Simulation summary

Calculations on Ni2MnGa (space group Fm-3m) (-0.75% uniaxial strain along [111]) with DFT-PBEsol yield a lattice parameter a of 5.706 Å, a crystallographic density Dx of 8.654 g/cc, an average nearest-neighbor distance of 2.455 Å, a shortest Ni nearest-neighbour distance of 2.454 Å, a longest Ni bond length in the first coordination shell of 2.476 Å and an average lateral strain of 0.164 %. Measurements on unstrained Ni2MnGa (cubic austenite, Fm-3m) find a = 5.823 Å and a density of 8.1 g/cm³ (single crystal, composition close to stoichiometric).

Calculations on HgCd3S3Se (space group Pm) with DFT-PBEsol yield a lattice parameter a of 6.821 Å, a b-axis length of 4.185 Å, a unit-cell parameter c of 7.244 Å, a crystallographic density Dx of 5.726 g/cc, an average nearest-neighbor distance of 2.545 Å and a lattice angle β of the conventional cell of 90.04 deg.